Q: What does HSE06 give for a pair made of a H interstitial defect and a Mg-on-Al substitution (H$_\text{i}$–Mg$_\text{Al}$) in alpha-Al$_2$O$_3$ (space group No. 167) (charge -1, spin 1/2, about C3 symmetry, nucleus: Al with 6 O at 1.86 to 1.98 Å, 2.77 Å from the atom with the most spin, mean of 3 alike) (remark: this charge is never the stable one; the isotropic part lacks core polarization)?
A: The ²⁷Al principal hyperfine constant A$_{ii}$ (smallest in magnitude) is -1.26 MHz, the intermediate-magnitude principal value of the ²⁷Al hyperfine tensor is -3.28 MHz and the largest-magnitude principal component of A(²⁷Al) is -3.49 MHz.

Q: What does HSE06 give for an As-on-N substitution (AsN) in AlN (charge +3, spin 1/2, about C1 symmetry, nucleus: Al with 4 N at 1.86 to 1.91 Å, 4.96 Å from the atom with the most spin) (remark: the isotropic part lacks core polarization)?
A: The ²⁷Al principal hyperfine constant A$_{ii}$ (smallest in magnitude) is 6.23 MHz, the intermediate-magnitude principal value of the ²⁷Al hyperfine tensor is 6.30 MHz and the largest-magnitude principal component of A(²⁷Al) is 12.3 MHz.